Simulation summary

Ir(111), with a quarter layer of O in fcc hollows (2×2), C atom (in C4H11NSi; bonded to 3 H and C; one of 2 alike) of reacted SiH3(NEt2) (split into C4H11NSi (on Ir and O), OH (with O from the slab, with no bond to the surface) and H (on Ir)), coverage 0.98 per nm²; PBEsol ΔSCF on r2SCAN+rVV10 geometries (remark: not checked against measurements; other products may be lower; the hole is probably overscreened in this small cell); core-level C 1s binding-energy shift (relative to C bonded to 3 H and C in gaseous SiH3(NEt2), after adding the adsorbate-free surface's work function) -0.15 eV
amorphous gallium-zinc oxide (1:5 Ga:Zn), O atom (bonded to 1 Ga and 2 Zn; 3.96 Å from the defect) at interstitial H (charge +1; as a hydroxyl; nearest metals Zn at 2.4 Å, Ga at 2.5 Å, Zn at 2.6 Å, Ga at 2.6 Å and Zn at 2.8 Å); LAK on r2SCAN geometries (remark: such values missed their lab check; a learned potential made the glass); ¹⁷O quadrupolar coupling constant C_Q 4.52 MHz
gas-phase reaction Hf(CH3O)(MeCp)2(CH3) + Si(O)(OSiH3)2 → Hf(OSi(CH3)(OSiH3)2)(CH3O)(MeCp)2, second reactant: a molecular model of a silanone, which is an Si=O; surface modeled: silica; ωB97X-D3(BJ); S(products) − S(reactants) at 298 K and 1 bar -213.2 J/(mol K); ΔZPE_rxn 10.2 kJ/mol
gas-phase dissociative ionization e⁻ + BMe2(OPh) → BMe(OPh)⁺ + CH3 + 2 e⁻; r2SCAN-D4//ωB97X-D3(BJ) (remark: not checked against measurements); thermochemical reaction threshold ΔE(0 K) 9.94 eV
otherwise bare InN(10-10), reaction GaCl2* + H* → GaCl* + HCl(g) (elimination from an adsorbed fragment; the group's Cl leaves with the other site's H) at two bonded surface atoms (In-H and N-GaCl2), 1.61 nm² cell; r2SCAN+rVV10 (remark: the surface rearranged as it relaxed); zero-point energy correction to the reaction energy to the separated products -0.03 eV
Si, complex of a Sb substitutional and a C interstitial, net spin 1 μB at charge 0 and 0 μB at charge -1; r2SCAN (remark: one charge would lose its carrier to a band; such energies were too low in their lab check); vertical electron photoionization energy of the defect in charge state -1 0.13 eV; classical (Franck-Condon) emission energy for radiative hole capture at charge -1 0.64 eV
rhombohedral BaTiO3, Au-for-Ba substitution; HSE06 (remark: a further charge may be stable); lowest stable defect charge state -1 e
HfZrO4 (space group Pc), W on Hf's site next to interstitial H, polar orthorhombic phase, Hf and Zr in alternate (001) planes, charge +1, spin 1, about C1 symmetry, nucleus: W with 7 O at 2.03 to 2.21 Å and 1 H at 2.41 Å, part of the defect and with the most spin; r2SCAN on HSE06 geometries (remark: transition-metal guests' couplings missed their lab check; the orbital term is left out, and may be large; the isotropic part lacks core polarization; in a test radical the isotropic part was over 25% off the all-electron value); b(¹⁸³W) (hyperfine tensor with A∥ = a + 2b) 8.44 MHz
c-In2O3, complex of a H interstitial and the O self-interstitial, net spin 1 μB at charge +2 and 0 μB at charge +1, in a metastable form at charge +1; DD-r2SCAN (remark: the pair isn't bound at some charges; the host also self-traps holes; such values missed their lab check); vertical optical ionization energy, hole to the valence band, initial charge state +2 2.70 eV
cubic CdSe (space group #216), in tension along [110], other stresses relaxed; HSE06 on r2SCAN geometries (remark: on a coarse k-mesh that may miss the band edges); energy gap Eg at the strain of maximum r2SCAN stress 1.16 eV
cubic In3AlAs4 (space group #215), Ir-for-Al substitution, an ordered alloy; r2SCAN+rVV10 with HSE06 band edges; zero-phonon energy for hole capture at a centre of charge 0 0.68 eV; dFC (hole capture, initial charge state 0) 0.12 eV; ⟨ħω⟩ (h⁺ capture, initial q = 0) 20 meV; lower-bound Huang-Rhys factor for capture of a hole by the defect with charge 0 6.3; classical barrier for nonradiative hole capture in charge state 0 0.63 eV; PL FWHM (300 K, hole capture, initial charge 0) 0.19 eV
rutile GeO2 (space group P42/mnm), interstitial Fe; r2SCAN (remark: a lower state may be missing); number of unpaired electrons in the +3 charge state 1; number of unpaired electrons in the +1 charge state 1; μ_Fe in the PAW sphere at defect charge state q = +3 0.96 Bohr magnetons
alpha-Bi2Se3, F interstitial; HSE06; nearest-neighbour distance dNN of F (neighbour: Bi), charge +1 2.25 angstrom; nearest-neighbour distance dNN of F (neighbour: Bi), charge -1 2.33 angstrom
amorphous In-Zn oxide (In:Zn = 5:1), In atom (bonded to 7 O; 3.64 Å from the defect) at an O vacancy holding one H (charge +1; as H on metal; the missing O was bonded to 3 In and 1 Zn; nearest metals In at 2.1 Å, In at 2.2 Å, In at 2.6 Å, Zn at 3.3 Å and In at 3.4 Å); LAK on r2SCAN geometries (remark: such values missed their lab check, which had only other elements; a learned potential made the glass); nuclear quadrupole interaction constant C_Q(¹¹⁵In) 187 MHz
the gas-phase abstraction Al(C2H5)3 + CF3 → Al(CH3CH)(C2H5)2 + CHF3; transition-state theory with Eckart tunneling on PBE0-D3(BJ)//ωB97X-D3(BJ); common logarithm of the high-pressure limiting rate coefficient in cm³ molecule⁻¹ s⁻¹ at 100 °C -15.5; common logarithm of the high-pressure limiting rate coefficient in cm³ molecule⁻¹ s⁻¹ at 200 °C -15.3; common logarithm of the high-pressure limiting rate coefficient in cm³ molecule⁻¹ s⁻¹ at 300 °C -15.1; common logarithm of the high-pressure limiting rate coefficient in cm³ molecule⁻¹ s⁻¹ at 400 °C -14.9
amorphous-phase Y2Si2O7, one Kr atom, at one cell's lowest site, centred 2.43 Å from the nearest atom of the undisturbed glass, closest contact Kr to O 2.86 Å, at rest; r2SCAN+rVV10 (remark: a learned potential made the glass; bonds of the glass change); Bader atomic charge Q(Kr) 0.00 e; greatest distance moved by any atom of the glass 0.49 angstrom; host strain energy 0.31 eV